Calculated properties

r2SCAN predicts that a neutral Ta vacancy defect in M'-type lutetium tantalate (24 atoms/cell) has a total spin moment per cell of 5 μB and a maximum spin magnetic moment on a single atom of 0.964 μB.

r2SCAN+D3(BJ) predicts that a neutral N interstitial in Y3Sc2InN6 (P-3m1) (36-atom cell) has a total spin moment per cell of 1 μB and a maximum spin magnetic moment on a single atom of 0.165 μB.

PBEsol+SOC gives a neutral H vacancy defect (site 1 of 2) in Ca1 H4 O6 Se1 (C2/c, monoclinic) (24 atoms/cell) a total spin moment per cell of 1 μB, a maximum spin magnetic moment on a single atom of 0.683 μB and a maximum magnitude of the site-projected orbital moment of 0.012 μB.

PBEsol predicts that Sr substituting for Ba in Ba2ZnReO6 (Fm-3m) (1 in 8) (remark: doubtful: the moment doesn't fit the electron count, so bands are partly filled on this k-mesh) has a total spin moment per cell of 3.845 μB and a maximum spin magnetic moment on a single atom of 0.475 μB.

PBEsol gives a neutral Be vacancy defect in Be1 N2 O1 Sr3 (P4/mmm, tetragonal) (28 atoms/cell) (remark: doubtful: the moment doesn't fit the electron count, so bands are partly filled on this k-mesh) a total spin moment per cell of 1.556 μB and a maximum spin magnetic moment on a single atom of 0.641 μB.

r2SCAN+rVV10 predicts that Au substituting for Cu in RaCuB2O5 (C2) (1 in 6) has a total spin moment per cell of 6 μB and a maximum spin magnetic moment on a single atom of 0.680 μB.

revPBE0 predicts that Sb replacing Se (site 1 of 3) in ordered CdSe<sub>0.75</sub>Te<sub>0.25</sub> (Pc, monoclinic) (1 of 12 replaced) (remark: doubtful) has a total spin moment per cell of 1 μB.

PBEsol gives a neutral Y vacancy (site 3 of 4) in Y6ScGaN8 (P2/m) (32-atom cell) (remark: doubtful) a total spin moment per cell of 0.259 μB and a maximum spin magnetic moment on a single atom of 0.061 μB.